Calculated properties

With DFT (PBE), we obtain for the (010) surface plane of ordered PtGe0.5Si0.5 in P2_1/m (d_slab = 7.4 Å) a surface energy of 1.21 J/m2. Calculations on the (001) surface of rock-salt CsCl in Fm-3m (14.2 Å film) with CHGNet 0.3.0 (machine-learned potential) yield a surface energy of 0.07 J/m2. Calculations on the (001) surface plane of CrB-type ZrNi (d_slab = 8.1 Å) with SCAN (remark: doubtful: it includes the strain energy of another functional's geometry) yield a surface energy of 2.11 J/m2. Calculations on the (100) surface plane of Pt2GaSb in Pmn2_1 (d_slab = 3.8 Å) with PET-MAD-S 1.6 (machine-learned potential) yield a surface energy of 0.82 J/m2. As measured, Co (β (HCP), P63/mmc) has a mean surface energy of 2.1 J/m². Calculations on the (10-10) surface plane of hcp Co in P6_3/mmc (d_slab = 12.8 Å) with DFT (PBEsol) yield a surface energy of 2.69 J/m2. Calculations on the (010) surface plane of Pb4SnS3Te2 in I4mm (d_slab = 9.3 Å) with DFT (PBE) yield a surface energy of 0.13 J/m2. Calculations on the (010) surface plane of PbCd4S5 in C2/m (d_slab = 5.8 Å) with DFT (r2SCAN) yield a surface energy of 0.80 J/m2. With DFT (PBEsol), we obtain for the (0001) surface plane of BaPb3 in R-3m (d_slab = 5.7 Å) a surface energy of 0.40 J/m2.